Calculated properties

At the r²SCAN level, the (113) surface of SmCoGa5 [P4/mmm] (no spin) shows a surface energy of 1.23 J/m².

At the r2SCAN+rVV10 level, AlZn [P6₃/mmc, #194] shows a formation energy of 0.04 eV per atom.

According to HSE06+D3, ordered BSe₀.₅S₀.₅ [Cm, #8] has a calculated band gap of 2.88 eV.

According to r2SCAN+rVV10, Sr3SnSe2S2 [Cm] has a net magnetic moment of 0.00 μB per atom.

At the HSE level, Na₃PO₄ [P2₁3, #198] shows a calculated band gap of 5.60 eV.

At the HSEsol level, Ge4Te3Se [R3m] shows a calculated least direct gap of 0.35 eV, a density of 6.10 g/cm³ and an energy above competing phases of 36 meV/atom.

At the r²SCAN level, NaLi4CuSb2 [Cc] shows a density of 3.91 g/cm³, an energy above competing phases of 37 meV/atom and a cohesive energy of 2.61 eV/atom.

According to GGA-PBEsol, Al₄RhRa(001) [Pmma, #51] has a work function of 2.08 eV.

At the the study of adsorption in HSE06+D4 (starting from r2SCAN+rVV10's structures) level, InScAg₂S₄(110) [P2/m, #10] (slab: large) shows an adsorption energy of CO by HSE06+D4 of -0.62 eV.

According to r2SCAN+rVV10, ordered Cd₀.₂₅Zn₀.₇₅Se [I-42m, #121] has a formation energy of -0.80 eV per atom.

According to r2SCAN+rVV10, GaLi₃O₃ [R-3, #148] has a bulk modulus of 123 GPa.

At the r²SCAN level, Al₈Fe₅ [I-43m, #217] shows a bulk modulus of 133 GPa.

According to RPBE, Sc₂CoCaSbI₄ [R3m, #160] (compare: mixture) has a volume in RPBE of 39.50 Å³ per atom and a formation energy in RPBE of -1.158 eV per atom.

At the r²SCAN level, Nb₂TaN₃ [P-6, #174] shows a net magnetic moment of 0.00 μB per atom.

At the HSE level, MgHo₂GeO₆ [P2₁/c, #14] (remark: 4f moments left out) shows a net magnetic moment of 0.00 μB per atom.

At the r2SCAN+rVV10, against HSE06's band edges level, a hydrogen interstitial defect in ordered CuAlTe₁.₅Se₀.₅ [Pmn2₁, #31] shows a defect's donor level, below the conduction-band bottom of 1.29 eV, a defect's acceptor level, above the valence-band top of 0.26 eV, a defect's deepest level, from the nearer band edge of 0.26 eV and a formation energy of interstitial H⁺ at the valence-band top of 1.48 eV.

According to r²SCAN, PtLu₂Ge [P2₁/m, #11] has a density of 12.06 g/cm³, a cohesive energy of 5.73 eV/atom and a states at Fermi level of 0.158 per eV per atom.

According to r²SCAN, Th₃As₅S(30-2) [P2₁/c, #14] has an adsorption energy of whole H2O in r2SCAN of -1.02 eV.

At the r²SCAN level, Cr₄KS₈ [R-3m, #166] shows a bulk modulus of 26 GPa.

At the r²SCAN level, the dilute limit of O doping in Hf₂Sc₄C₅ [C2/m, #12] shows a heat of solution of O on C's site of -7.09 eV, a heat of solution of O on C's site at saturation of -0.24 eV and a change of volume by one atom of O on C's site of -6.3 Å³.

According to DFT-LDA, Zn₂Hg₂Pt₃ [C2/m, #12] has a calculated band gap of 0.00 eV.

According to HSEsol, Be₂Mg₄CaSr₂N₆ [Cm, #8] has a formation energy of -0.83 eV per atom.

According to DFT-LDA, Rh₃Ni₃SrAs₄ [P-6m2, #187] has a net magnetic moment of 0.00 μB per atom.

At the r²SCAN level, AlCu₂Li [Fm-3m, #225] shows a bulk modulus of 99 GPa.

According to r²SCAN, the (0001) surface of D019 Co3Pt [P63/mmc] has a work function of 4.91 eV.

At the r2SCAN+rVV10 level, CaTeO3 [Pca21] shows a shear modulus of 17 GPa and a Young's modulus of 42 GPa.

According to r2SCAN+U+rVV10, CuTcO4 [Fd-3m] has a volume of 13.1 Å³ per atom.

At the r²SCAN level, CoZrAs(210) [Pnma, #62] (remark: on (210), with the saddle 0.29 eV below the gas) shows a barrier to splitting gaseous NH3 in r2SCAN of 0.00 eV.

At the r²SCAN level, CrFeCa₆N₆ [P-6, #174] shows a bulk modulus of 82 GPa.

According to HSE, Mg₅Rb₅CsBr₂Cl₁₄ [I4mm, #107] has a calculated band gap of 4.98 eV.

At the r²SCAN level, CmN [Fm-3m, #225] shows a formation energy of -1.57 eV per atom.

According to DD-r2SCANH with spin-orbit coupling, BaHfB₂O₆ [R-3c, #167] has a calculated band gap of 8.36 eV.